DFT results

compound; space group; case; theory; result
SrMg2Pd; Cmcm; neutral Sr vacancy; DFT-r2SCAN; net moment change per monovacancy (ΔM_vac) 0.00 μB
Hf2AlN MAX phase; P63/mmc; interstitial Si; DFT-r2SCAN; "binding energy of a single interstitial Si atom 0.05 eV; relaxation volume of one Si interstitial 6.1 Å³; difference in total cell magnetic moment (with minus without one interstitial Si atom) 0.00 μB"
ScPd5Sb (scandium palladium antimonide); P4/mmm; (112)-oriented surface; DFT-r2SCAN; surface energy 1.34 J m⁻²
TiMnGa2; I4/mmm; -; DFT-r2SCAN; volume per atom 14.9 A^3/atom